Crystal	Space group	System	Method	Remark	Result
Ta2Se5	Pmmn, orthorhombic	-3% biaxial strain in (001), no Poisson relaxation	rVV10	-	energy relative to the unstrained structure 13.34 meV per atom; average in-plane stress (tensile positive) -2.273 GPa
BaPd2Ga	R-3m, rhombohedral	-1.5% biaxial strain in (0001), no Poisson relaxation	MACE-MPA-0 (machine-learned potential)	-	energy relative to the unstrained structure 4.898 meV per atom; average in-plane stress (tensile positive) -2.213 GPa
epsilon-Bi2O3	-	-3.6% biaxial strain parallel to (001)	CHGNet 0.3.0 (machine-learned potential)	doubtful: it relaxed to a cell whose proportions differ from the given one's by over 8%	energy relative to the unstrained structure 10.10 meV per atom; average in-plane stress (tensile positive) -2.297 GPa
MgCdZn2O4	R3m, rhombohedral	+2% [0001] uniaxial strain, lateral dimensions fixed	GGA-PBEsol	-	energy relative to the unstrained structure 2.894 meV per atom; σ (uniaxial, tension positive) 4.363 GPa
Ru2BiO6	P-31m, trigonal	+2% biaxial strain parallel to (0001)	SevenNet-0 (machine-learned potential)	-	energy relative to the unstrained structure 4.747 meV per atom; average in-plane stress (tensile positive) 3.088 GPa
Sr2Pt4AgSb3	P-4m2, tetragonal	-3% uniaxial strain parallel to [001]	PET-MAD-S 1.6 (machine-learned potential)	-	energy relative to the unstrained structure 3.382 meV per atom; σ (uniaxial, tension positive) -1.511 GPa
Hg3ZnSTe3	R3m, rhombohedral	sheared by +5.4% between the [11-20] and [0001] axes	r²SCAN	-	energy relative to the unstrained structure 2.062 meV per atom; shear stress 0.527 GPa
HgPb3Se2Te2	Cmmm	+2.4% biaxial strain in the (010) plane	r²SCAN	doubtful	energy relative to the unstrained structure 13.16 meV per atom
GeSi5	C222, orthorhombic	+1.5% biaxial strain parallel to (001)	MACE-MPA-0 (machine-learned potential)	-	energy relative to the unstrained structure 3.564 meV per atom; average in-plane stress (tensile positive) 1.819 GPa
Ag2HgGeSOTe2	P1, triclinic	+0.5% biaxial strain parallel to (001)	GGA-PBEsol	-	energy relative to the unstrained structure 0.125 meV per atom; average in-plane stress (tensile positive) 0.206 GPa
RbLi2BrCl2	Immm	+0.8% uniaxial strain along [010]	r²SCAN	-	energy relative to the unstrained structure 0.108 meV per atom; σ (uniaxial, tension positive) 0.178 GPa
BaMg2P2O8	P-3, trigonal	-1% biaxial strain parallel to (0001)	SevenNet-0 (machine-learned potential)	-	energy relative to the unstrained structure 1.069 meV per atom; average in-plane stress (tensile positive) -1.073 GPa
Na2AuCoO4	Pm, monoclinic	+2% biaxial strain in (100), no Poisson relaxation	CHGNet 0.3.0 (machine-learned potential)	-	energy relative to the unstrained structure 2.174 meV per atom; average in-plane stress (tensile positive) 1.144 GPa
tetragonal SrWO4	-	-1.5% uniaxial strain parallel to [110]	optB88-vdW	-	energy relative to the unstrained structure 1.166 meV per atom; σ (uniaxial, tension positive) -1.680 GPa
Co4PtNi4	I4/mmm	-1.2% uniaxial strain along [100]	SevenNet-l3i5 (machine-learned potential)	-	energy relative to the unstrained structure 1.452 meV per atom; σ (uniaxial, tension positive) -3.443 GPa
BaGd2Se3	C2/m, monoclinic	-0.8% biaxial strain parallel to (100)	MACE-MPA-0 (machine-learned potential)	-	energy relative to the unstrained structure 1.070 meV per atom; average in-plane stress (tensile positive) -0.756 GPa